Calculated properties

BaLa3Ag4 [P4/mmm]
functional: r2SCAN+SOC
density of states within about 0.4 eV of the Fermi energy: 0.886 states/eV per atom

L21 MnCo$_{2}$Sn, point defect $\mathrm{Ta_{Sn}}$, 1 in 8
functional: SOGGA
density of states within about 0.4 eV of the Fermi energy: 0.442 states/eV per atom
spin polarisation in the vicinity of the Fermi level: 46.39 %
total spin moment per cell: 41.01 μB
largest local magnetic moment (spin contribution): 3.349 μB

infinite-layer SrCuO2 [P4/mmm], As substituting for O, 1 in 16
functional: DFT-r2SCAN
density of states within about 0.4 eV of the Fermi energy: 0.191 states/eV per atom

Ti$_{2}$TaNbC$_{2}$ [P3m1], point defect $\mathrm{Vac_{C}}^{0}$ (next to 3 Nb and 3 Ta), 48-atom cell
functional: DFT-r2SCAN
density of states within about 0.4 eV of the Fermi energy: 0.688 states/eV per atom

eta-AuSn$_{4}$ [Ccce]
functional: DFT-PBEsol
density of states within about 0.4 eV of the Fermi energy: 0.409 states/eV per atom

Pt$_{5}$PdSe$_{12}$ [C2/m]
functional: HSE06+D3(BJ)
density of states within about 0.4 eV of the Fermi energy: 0.105 states/eV per atom

RuCu$_{8}$Al$_{3}$ [P3m1], point defect $\mathrm{Vac_{Al}}^{0}$ (next to 13 Cu and 1 Ru), 48-atom cell
functional: rMS-RPBEl
density of states within about 0.4 eV of the Fermi energy: 0.350 states/eV per atom

HfPt3Se5Te3 [P3m1], Sb substituting for Se (site 4 of 5), 1 in 15
functional: MS0
density of states within about 0.4 eV of the Fermi energy: 0.271 states/eV per atom

Y$_{8}$RuCu$_{2}$ [C2/m]
functional: DFT-PBEsol
density of states within about 0.4 eV of the Fermi energy: 0.857 states/eV per atom
Hill shear modulus: 23.57 GPa
aggregate Young's modulus Y (VRH): 62.52 GPa
Poisson's ratio (Hill): 0.326
polycrystalline longitudinal sound velocity: 3.982 km s⁻¹
transverse acoustic velocity v$_{T}$ in polycrystalline form: 2.023 km s⁻¹

Co2NiCu [I-4m2]
functional: DFT-r2SCAN
density of states within about 0.4 eV of the Fermi energy: 0.830 states/eV per atom
spin polarisation in the vicinity of the Fermi level: -68.02 %
largest local magnetic moment (spin contribution): 2.094 μB

PtTe [R-3m], point defect $\mathrm{Sn_{Pt}}$, 1 in 14
functional: DFT (LDA)
density of states within about 0.4 eV of the Fermi energy: 0.469 states/eV per atom

BaTiH4 [R-3m]
functional: DFT-r2SCAN
remark: doubtful: the cell's symmetry or starting geometry may have kept it from a lower structure
density of states within about 0.4 eV of the Fermi energy: 0.452 states/eV per atom

HgGeSe [P3m1]
functional: OFR2
density of states within about 0.4 eV of the Fermi energy: 0.152 states/eV per atom

Nb$_{14}$WZn [P4/mmm], point defect $\mathrm{W_{Nb}}^{0}$ (site 1 of 5), 32-atom cell
functional: BEEF-vdW
density of states within about 0.4 eV of the Fermi energy: 1.081 states/eV per atom

AuAg$_{2}$ [Fddd], point defect $\mathrm{Ga_{Au}}$, 1 in 8
functional: r2SCAN+SOC
density of states within about 0.4 eV of the Fermi energy: 0.268 states/eV per atom

La$_{3}$Fe$_{2}$Sn$_{7}$ [P2/m], point defect $\mathrm{Y_{La}}$ (next to 4 Fe and 10 Sn), 1 in 6
functional: DFT-r2SCAN
density of states within about 0.4 eV of the Fermi energy: 0.570 states/eV per atom
spin polarisation in the vicinity of the Fermi level: -37.77 %

Ti$_{3}$TaNb$_{3}$C$_{7}$ [R3m], point defect $\mathrm{Cl_{C}}$ (site 5 of 7), 14.3% Cl
functional: DFT (LDA)
density of states within about 0.4 eV of the Fermi energy: 0.377 states/eV per atom

CrPt$_{6}$Ga [P4/mmm], point defect $\mathrm{Pb_{Ga}}$, 1 in 4
functional: DFT-PBEsol
density of states within about 0.4 eV of the Fermi energy: 0.923 states/eV per atom
spin polarisation in the vicinity of the Fermi level: 46.13 %
total spin moment per cell: 9.979 μB
largest local magnetic moment (spin contribution): 2.613 μB

Ga$_{3}$NPSb [C2]
functional: r2SCAN+SOC
density of states within about 0.4 eV of the Fermi energy: 0.188 states/eV per atom

Ba$_{3}$TaSn$_{2}$O$_{9}$ [P4/mmm], point defect $\mathrm{F_{O}}$ (site 4 of 4), 1 in 18
functional: r2SCAN+SOC
density of states within about 0.4 eV of the Fermi energy: 0.125 states/eV per atom

Ta$_{3}$Ni [Pm-3n], point defect $\mathrm{N_{i}}^{0}$, 32-atom cell
functional: DFT-HSE06
density of states within about 0.4 eV of the Fermi energy: 0.660 states/eV per atom

Nb$_{4}$AlC$_{3}$ MAX phase
functional: optB86b-vdW
density of states within about 0.4 eV of the Fermi energy: 0.318 states/eV per atom

BaPt$_{2}$Ga$_{2}$ [I4/mmm], point defect $\mathrm{Sr_{Ba}}$, 1 in 5
functional: vdW-DF
density of states within about 0.4 eV of the Fermi energy: 0.510 states/eV per atom

Ru$_{3}$Rh$_{2}$CoAl$_{6}$ [C2/m], point defect $\mathrm{Pt_{Ru}}$ (site 1 of 2), 1 in 6
functional: DFT-HSE06
density of states within about 0.4 eV of the Fermi energy: 0.170 states/eV per atom

TiNiGe [P-62m]
functional: DFT-r2SCAN
density of states within about 0.4 eV of the Fermi energy: 0.638 states/eV per atom

delafossite PtCoO$_{2}$, point defect $\mathrm{Te_{Pt}}$, 1 in 7
functional: MS1
density of states within about 0.4 eV of the Fermi energy: 0.292 states/eV per atom

B11 TiAg, K dopant on a Ti site, 1 in 16
functional: DFT-PBEsol
density of states within about 0.4 eV of the Fermi energy: 0.685 states/eV per atom

Ti$_{3}$Pd$_{5}$ [P4/mmm], point defect $\mathrm{Cd_{Pd}}$ (next to 5 Pd and 5 Ti), 20% Cd
functional: DFT-r2SCAN
density of states within about 0.4 eV of the Fermi energy: 0.831 states/eV per atom

rock-salt InP [Fm-3m]
functional: rMS-RPBEl
density of states within about 0.4 eV of the Fermi energy: 0.489 states/eV per atom

Y3GaN [Pm-3m], neutral Y vacancy, 40-atom cell
functional: DFT-PBEsol
density of states within about 0.4 eV of the Fermi energy: 0.374 states/eV per atom

MgHfPtPd [F-43m]
functional: revTPSS
density of states within about 0.4 eV of the Fermi energy: 0.542 states/eV per atom

Sr5Ge2Sb [Fmmm], neutral Ge-on-Sb antisite, 32-atom cell
functional: vdW-DF2
density of states within about 0.4 eV of the Fermi energy: 0.369 states/eV per atom